First-principles data

RbGaH4 in F-43m, on the lattice of CsGaH4 / r²SCAN / static dielectric constant κ: 8.2
Cd3S2Te in Cmc21 / r²SCAN / static dielectric constant κ: 9.8
SiGeN2O in P21, monoclinic / GGA-PBEsol / static dielectric constant κ: 6.9
LaBiAl2O6 in R3, rhombohedral, biaxially strained by +3% in the (0001) plane, cell otherwise fixed / r²SCAN / static dielectric constant κ: 80.5
LaSb2O4Cl in P4/mmm / GGA-PBEsol / static dielectric constant κ: 70.7
LaAgMo2O8 in I-4, tetragonal, pressure: 20 GPa / GGA-PBEsol / static dielectric constant κ: 19.1
K2NiF4-type Ca2SiO4 in I4/mmm / r2SCAN+D4 / static dielectric constant κ: 14.5
moganite (SiO2), biaxially strained by +1.5% in the (010) plane, cell otherwise fixed / GGA-PBEsol / static dielectric constant κ: 4.5; vs experimental value: unstrained SiO2 (amorphous, fused quartz): static permittivity 3.9 (at 1 MHz)
InAl4P5 in I-4m2, tetragonal / r²SCAN / static dielectric constant κ: 10.0
titanite-type CaGe2O5 in C2/c, monoclinic, -1% axial strain in the [010] direction / GGA-PBEsol / static dielectric constant κ: 12.2; vs experimental value: unstrained CaGe2O5 (phase not stated): static permittivity 10.9 (ceramic, at 10 GHz)
RbBrF2 in R-3m, rhombohedral, (0001) plane strained biaxially by -2.25% / r2SCAN+D3(BJ) / static dielectric constant κ: 4.9
BaCa2SeO6 in R-3, rhombohedral, (0001) plane strained biaxially by -1% / r²SCAN / static dielectric constant κ: 12.9